PBEsol run on lead(II) iodide, nanosheet finished: conduction band minimum below the vacuum level = 3.88 eV
PBE run on AlGaPAs (Fmm2, orthorhombic) (remark: doubtful: it includes the strain energy of another functional's geometry) finished: ΔE_f = -0.45 eV/atom
PET-OMAD-S (machine-learned potential) run on Y2Sc3N5 (R-3m, rhombohedral) finished: volume = 12.4 Å^3/atom
LDA run on trimanganese carbide (Pnma, orthorhombic) (remark: doubtful: it includes the strain energy of another functional's geometry) finished: ΔE_f = -0.22 eV/atom; vs measured: formation enthalpy = -15 kJ/mol (298 K)
PBE run on PbSi2C2Sn (Imm2) finished: D_calc = 5.976 g/cm^3, mean NN distance = 2.097 Å, lattice parameter along the a axis = 3.126 Å, lattice constant b = 3.276 Å, c = 22.04 Å, mean Pb-site bond distance (CN = 2) = 2.912 Å
rVV10 run on Nb2Si4C5 (R-3m, rhombohedral) finished: ΔE_f = -0.02 eV/atom
HSE06@PBE run on zincite (zinc oxide), ε_biax = +1.5% in the (0001) plane finished: calculated band gap E_g = 2.58 eV; vs measured: unstrained ZnO (P63mc): band gap = 3.44 eV (0 K, direct)
AM05 run on InBPSb (Pmm2) finished: electronic DOS in a window of about ±0.2 eV centered on the Fermi energy = 0.452 states/eV per atom, Fermi-surface average of v_F = 6.866 10⁵ m/s